Computed values

Calculations on niobium monoselenide (NbSe) (P-6m2, no. 187) with GGA-PBEsol yield a density of electronic states g(E) within roughly 0.4 eV on either side of the Fermi level of 0.669 states/eV per atom and a highest Γ-point phonon frequency of the simulation cell of 273.8 cm⁻¹.

Calculations on cubic platinum dibismuthide with GGA-PBEsol yield a density of electronic states g(E) within roughly 0.4 eV on either side of the Fermi level of 0.408 states/eV per atom, an isotropic shear modulus μ (Hill approximation) of 30.37 GPa, an E_Hill of 82.41 GPa, a c11 of 158.9 GPa, a c12 of 64.29 GPa and a c44 of 22.39 GPa.

Calculations on rocksalt yttrium monoselenide with r2SCAN+SOC yield a density of electronic states g(E) within roughly 0.4 eV on either side of the Fermi level of 0.466 states/eV per atom.

With PBEsol+D3(BJ), we obtain for InLu2O6Sn3 (C2/m, no. 12) ((010) in-plane biaxial strain of -3%) a density of electronic states g(E) within roughly 0.4 eV on either side of the Fermi level of 0.133 states/eV per atom.

Calculations on Hg2Te3Zn (I2_12_12_1, no. 24) with rVV10 yield a density of electronic states g(E) within roughly 0.4 eV on either side of the Fermi level of 0.083 states/eV per atom.

With WC, we obtain for La4Pd3Pt3Y2 (I4/mmm, no. 139) a density of electronic states g(E) within roughly 0.4 eV on either side of the Fermi level of 0.779 states/eV per atom.

Calculations on molybdenum monoarsenide (MoAs) (P-6m2, no. 187) with WC yield a density of electronic states g(E) within roughly 0.4 eV on either side of the Fermi level of 0.484 states/eV per atom.

With GGA-PBEsol, we obtain for Al4Ga2N5P (P3m1, no. 156) ((11-20) in-plane biaxial strain of +1.5%) a density of electronic states g(E) within roughly 0.4 eV on either side of the Fermi level of 0.081 states/eV per atom, an E_strained − E_unstrained of 5.414 meV/atom and a mean in-plane stress σ∥ (positive = tensile) of 4.605 GPa.

With vdW-DF3-opt1, we obtain for ordered Sr2Zn0.5Cd0.5 (Cmmm, no. 65) a density of electronic states g(E) within roughly 0.4 eV on either side of the Fermi level of 0.858 states/eV per atom.

Calculations on AgPt2Sc (P4/mmm, no. 123) with optB88-vdW+SOC yield a density of electronic states g(E) within roughly 0.4 eV on either side of the Fermi level of 0.201 states/eV per atom.

With rVV10, we obtain for AsBa2S6Sc (Fm-3m, no. 225) a density of electronic states g(E) within roughly 0.4 eV on either side of the Fermi level of 0.610 states/eV per atom.

With LDA, we obtain for Ba6Sn2PbGe3 (C2) a density of electronic states g(E) within roughly 0.4 eV on either side of the Fermi level of 0.477 states/eV per atom.

With GGA-PBEsol, we obtain for Y2AgAuTe (Amm2) a density of electronic states g(E) within roughly 0.4 eV on either side of the Fermi level of 0.870 states/eV per atom, a highest Γ-point phonon frequency of the simulation cell of 208.3 cm⁻¹ and a mixing energy relative to Y2Ag2Te and Y2Au2Te in the P-6m2 structure of -4.762 meV/atom.

With MS-PBEl, we obtain for InMg3Pt2 (Pn-3m, no. 224) (remark: doubtful) a density of electronic states g(E) within roughly 0.4 eV on either side of the Fermi level of 0.385 states/eV per atom and a mixing energy relative to PtIn2 and PtMg2 in the Fm-3m structure of -26.83 meV/atom.

With HISS, we obtain for NiPtSb2 (P-3m1, no. 164) a density of electronic states g(E) within roughly 0.4 eV on either side of the Fermi level of 0.317 states/eV per atom.

With r²SCAN, we obtain for WRuIrRh (F222) a density of electronic states g(E) within roughly 0.4 eV on either side of the Fermi level of 0.736 states/eV per atom and a highest Γ-point phonon frequency of the simulation cell of 229.3 cm⁻¹.